{"formula": "substrate-free ZrO2 film 6 cation layers thick, cut parallel to the (101) plane of the tetragonal P42/nmc crystal", "case": "indexed on a 3.6 × 3.6 × 5.2 Å cell, with 2 H2O taken up on each face, doped with 1 Ti for Zr per 45 Å² cell, dopants in the outermost cation layer", "xc": "LDA on r2SCAN+rVV10 geometries", "remark": "not checked against measurements; sensitive to the arrangement of H", "change on doping in the vacuum-level step (face near the dopants minus far face) [eV]": 0.24}
{"formula": "a free-standing (101) film of 6 cation layers cut from tetragonal (P42/nmc) HfO2", "case": "indexed on a 3.6 × 3.6 × 5.2 Å cell, with 2 H2O taken up on each face, doped with 2 Gd for Hf and 1 O vacancy per 45 Å² cell, dopants in the middle layers", "xc": "LDA on r2SCAN+rVV10 geometries", "remark": "not checked against measurements; the doped film is only metastable; sensitive to the arrangement of H; its sign can depend on which middle layer the dopants took", "change on doping in the vacuum-level step (face with the higher vacuum level before doping minus face with the lower vacuum level before doping) [eV]": 0.73}
{"formula": "a free-standing (111) film of 6 cation layers cut from polar orthorhombic (Pca21) HfO2", "case": "polar axis c, with 1 × (OH⁻ added on the positive face and H⁺ added on the negative face), doped with 1 Ti for Hf per 45 Å² cell, dopants in the middle layers", "xc": "LDA on r2SCAN+rVV10 geometries", "remark": "not checked against measurements; sensitive to the arrangement of H; its sign can depend on which middle layer the dopants took", "change on doping in the vacuum-level step (polarization's positive face minus polarization's negative face) [eV]": -0.06}